[r²SCAN+rVV10//rev-vdW-DF2] Cl-transfer step from adsorbed Al(CH3)Cl to the W(110) surface, Al(CH3)Cl* → Al(CH3)* + Cl* (remark: this method puts whole depositions too far uphill; a bond is so stretched that an adsorbate may be little more than its pieces): reaction energy (each species adsorbed separately) = -0.39 eV
[rev-vdW-DF2] transfer of the cyclo-C(CH2)CHCHCHCHCH ligand from the Mo adatom of Mo(cyclo-C(CH2)CHCHCHCHCH)* to the Mo(110) surface (remark: this method puts whole depositions too far uphill): reaction energy (each species adsorbed separately) = -0.05 eV
[r²SCAN+rVV10//rev-vdW-DF2] Sc–ligand bond scission on Al/Sc-terminated Al3Sc(111) (Sc(cyclo[C(CH2)CHCHCHCH])* → Sc* + cyclo[C(CH2)CHCHCHCH]*) (remark: this method puts whole depositions too far uphill): reaction energy (each species adsorbed separately) = 1.39 eV
[rev-vdW-DF2] cleavage of nitrogen from surface-bound (CH3)3CN, with CH3C(CH3)CH3 and N both staying adsorbed, on tetragonal WSi2(112) terminated by silicon (remark: not checked against measurements): reaction energy (each species adsorbed separately) = -0.66 eV
[ωB97M-V//r²SCAN+rVV10] amorphous Si3N4 with 4.3 NH2 and 4.3 NH per nm², reaction [CHO2]* + Hf(NMe2)4 → NMe2* + [CHO2]Hf(NMe2)3 (Hf(NMe2)4 = tetrakis(dimethylamido)hafnium) at a full inhibitor layer of HCOOH (bound by HCOOH + NH2* → CHO2* + NH3; 4.3 per nm²), 1.16 nm² cell (remark: not checked against measurements; its edge-sharing tetrahedra may be unusually reactive; one patch of a glass that a learned potential made; other bonds change too; the slab has a lower form): reaction energy (from the separated reactants to the adsorbed products) = -2.24 eV, reaction energy (from the separated reactants to the separated products) = -0.60 eV
[RPBE//rev-vdW-DF2] reaction Al(C2H5)2(hfac)* → Al(C2H5)2* + hfac* on Al-terminated θ-CuAl2(001), hfac: hexafluoroacetylacetonate (remark: this method puts whole depositions too far uphill; the surface itself rearranges): reaction energy (each species adsorbed separately) = 0.25 eV
[rev-vdW-DF2//r²SCAN+rVV10] Ru(0001) (clean surface), reaction Ru(EtCp)2 → C14H17Ru* + H* (by C-H scission; Ru(EtCp)2 = bis(ethylcyclopentadienyl)ruthenium) at a full inhibitor layer of 1,2-ethanedithiol (bound by ethanedithiol → C2H5S2* + ½ H2; 3.2 per nm²), cell footprint 1.57 nm² (remark: not checked against measurements; other bonds change too; the inhibitors move aside, over an unknown barrier): reaction energy (from the separated reactants to the adsorbed products) = 0.24 eV
[HSE06-D3(BJ)//r²SCAN+rVV10] Si(111) with every top Si atom bearing a single F, etch step (*Si)3SiF + F(g) → (*Si)2SiF2 + *Si• (F• breaking the Si-Si back bond), simulation cell with a 1.15 nm² cross-section parallel to the surface (remark: not checked against measurements; its electronic state is in doubt): reaction energy (from the separated reactants to the product) = -3.24 eV
[rev-vdW-DF2//r²SCAN+rVV10] bare TiN(100) slab, reaction [C4H9S]* + MoOF4 → F* + [C4H9S]MoOF3* at a full inhibitor layer of butanethiol (bound by BuSH → C4H9S* + ½ H2; 5.6 per nm²), cell footprint 1.78 nm² (remark: not checked against measurements; in the adsorbed product the ligand only bridges to the surface; other bonds change too; the reference layer relaxed to a lower form): reaction energy (from the separated reactants to the adsorbed products) = -0.56 eV
[PBE0-D3(BJ) on r²SCAN+rVV10 geometries] ZrO2 in the amorphous state, reaction Zr-O + HCl → Zr-Cl + H-O of one molecule with one Zr-O bond, attack on Zr bonded to 7 O, cleaving one typical 2.05 Å bond to O that links 3 Zr, at 98° and 140° to that bond (remark: the same calculation in r2SCAN+rVV10 missed its lab check on reaction energies; a learned potential made the glass; other bonds change too; the search is unsure in glasses with a metal; the molecule falls apart with no barrier; the attacked bond doesn't fully break; includes a lasting rearrangement of the glass): reaction energy (from the free gas and the empty glass, negative if favourable) = 0.99 eV
[optB88-vdW//rev-vdW-DF2] breakdown of CC(O)CHC(C)O already adsorbed on rhodium (211) into CHC(C)O* and CCO* (remark: not checked against measurements): reaction energy (each species adsorbed separately) = 0.11 eV
[r²SCAN+rVV10//rev-vdW-DF2] reaction Ti(CH3)* + H* → Ti* + CH4* on Si-terminated C54-TiSi2(111) (remark: this method puts whole depositions too far uphill): reaction energy (each species adsorbed separately) = -0.02 eV
[optB88-vdW//rev-vdW-DF2] reaction Ni(Cp)* + O* → Ni* + cyclo[CH(O)CHCHCHCH]* on Ni(111) (remark: this method puts whole depositions too far uphill): reaction energy (each species adsorbed separately) = 1.27 eV
[optB88-vdW//r²SCAN+rVV10] amorphous SiO2 with 4.1×10¹⁴ OH/cm², reaction [C2H3O2]* + TiCl4 → Cl* + [C2H3O2]TiCl3 at a full inhibitor layer of acetic acid (bound by AcOH + OH* → C2H3O2* + H2O; 3.4 per nm²), cell footprint 1.45 nm² (remark: not checked against measurements; one patch of a glass that a learned potential made; the separated products may be too high; the slab has a lower form): reaction energy (from the separated reactants to the separated products) = 0.34 eV
[PBE0-D3(BJ) on r²SCAN+rVV10 geometries] La2Si2O7 in the amorphous state, reaction Si-O + H2O → Si-OH + H-O of one molecule with one Si-O bond, attack at Si with 4 O nearest neighbors, breaking a typical 1.6 Å bond to O, which has 1 Si and 2 La neighbors and bond angles of 124° and 134° with that bond (remark: the same calculation in r2SCAN+rVV10 missed its lab check on reaction energies; a learned potential made the glass; other bonds change too; the search is unsure in glasses with a metal): reaction energy (from the free gas and the empty glass, negative if favourable) = 0.33 eV
[RPBE//rev-vdW-DF2] elementary step *AlH2(N(CH3)3) → *AlH2 + *N(CH3)3 on the Al termination of Al3Ta(110) (remark: this method puts whole depositions too far uphill): reaction energy (each species adsorbed separately) = 0.17 eV
[HSE06-D3(BJ)//r²SCAN+rVV10] amorphous MoO3 surface bearing 4.1 OH groups per square nanometer, a model of the native oxide on Mo metal, reaction O-[C6H11]* + MoCl5 → O-MoCl4* + [C6H11]Cl at a full inhibitor layer of 3-hexyne (bound by hexyne + H* → C6H11*; 2.7 per nm²), cell footprint 1.46 nm² (remark: not checked against measurements; one patch of a glass that a learned potential made): reaction energy (from the separated reactants to the adsorbed products) = -0.20 eV, reaction energy (from the separated reactants to the separated products) = 0.19 eV
[RPBE//rev-vdW-DF2] I-transfer step from adsorbed SiI2 to the Cu(111) surface, SiI2* → SiI* + I* (remark: not checked against measurements): reaction energy (each species adsorbed separately) = -0.46 eV
[rev-vdW-DF2] reaction SiH4* + Cl* → SiH3* + HCl* on the Si/Ti-terminated Ti5Si3(0001) surface (remark: not checked against measurements; the program warned about an electronic state): reaction energy (each species adsorbed separately) = 2.66 eV
[RPBE//rev-vdW-DF2] the reaction CH2NC(CH3)NCH* → CH2NC(CH3)NC* + H* on Ni-terminated δ-Ni2Si(100) (axes b < a < c) (remark: not checked against measurements): reaction energy (each species adsorbed separately) = 0.13 eV
[HSE06-D3(BJ)//r²SCAN+rVV10] clean (001) surface of silicon with 2×1 periodicity, reaction AsH2C(CH3)3(g) → AsHC(CH3)3* + H* (dissociative adsorption; AsHC(CH3)3 goes to the Si atom and H to the Ge atom) at neighbouring atoms of two dimers in one row (bare Si and bare Ge), cell cross-section 2.36 nm² parallel to the surface (remark: not checked against measurements; a state with two lone dangling bonds may have a lower, spin-polarized form): reaction energy (from the separated reactants to the product) = -2.13 eV
[RPBE//rev-vdW-DF2] CH3CH* → CH3C* + H* on Si-terminated TiSi(210) (b < c < a) (remark: not checked against measurements): reaction energy (each species adsorbed separately) = 0.47 eV
[ωB97M-V//r²SCAN+rVV10] amorphous Ta2O5 with 4.7 OH per nm², reaction O-[C4H12NSi]* + Hf(NMe2)4 → O-Hf(NMe2)3* + [C4H12NSi]NMe2 (Hf(NMe2)4 = tetrakis(dimethylamido)hafnium) at a full inhibitor layer of bis(dimethylamino)dimethylsilane (bound by SiMe2(NMe2)2 + H* → SiC4H12N* + C2H7N; 3.1 per nm²), less one molecule per cell,, 1.27 nm² cell (remark: not checked against measurements; one patch of a glass that a learned potential made; other bonds change too; the slab has a lower form): reaction energy (from the separated reactants to the adsorbed products) = -0.33 eV, reaction energy (from the separated reactants to the separated products) = -0.48 eV
[r²SCAN+rVV10] Al(111) with a terrace Cl density of 0.9 per nm², etch step *Al + *Cl → AlCl(g) (the Al is an adatom, and takes Cl from the terrace), simulation cell with a 1.10 nm² cross-section parallel to the surface (remark: not checked against measurements): reaction energy (to the separated products) = 1.21 eV, reaction energy (to the adsorbed products, before desorption) = -0.06 eV, desorption energy of the gaseous product = 1.28 eV, reaction energy (to the adsorbed product in its lowest form found) = -0.53 eV, desorption energy of the gaseous product (from its lowest adsorbed form found) = 1.74 eV